Simulation summary

According to r2SCAN+rVV10, a ferroelectric o-phase (Pca21) HfO₂ (001) layer between two grounded Ti-terminated TiN (111) contacts (8 cation planes thick, rock-salt TiN strained to fit the film, abrupt single-domain model, polarization counted from cubic fluorite, with 1/2 O removed and 1/2 N added for each outermost cation at its top interface) (remark: not checked against measurements) has an excess energy of the P↑ state over the P↓ state of -0.08 J m-2 and a VTE at which both polarities are equally favorable in energy (first-order estimate) of 0.08 V.
According to spin-polarized r2SCAN+rVV10 on geometries relaxed without spin, a Pca2_1 Hf₀.₅Zr₀.₅O₂(001) ferroelectric capacitor with RuAl(110) top and bottom electrodes in short circuit (8 cation planes thick, ordered alloy, CsCl-type RuAl strained to fit the film, abrupt single-domain model, polarization counted from cubic fluorite, with 1/2 O removed and 1/2 N added for each outermost cation at its top interface) (remark: not checked against measurements) has an excess energy of the P↑ state over the P↓ state of 0.00 J m-2.
At the PBEsol with a finer k-mesh on r2SCAN+rVV10 geometries level, a shorted capacitor of tetragonal (P4mm) PbTiO3 (001) between Pt(001) electrodes (17 cation planes thick, ending in PbO, fcc Pt strained to fit the film, abrupt single-domain model, with Ba in place of all the outermost cations at its top interface) (remark: not checked against measurements) shows an excess energy of the P↑ state over the P↓ state of 0.06 J m-2.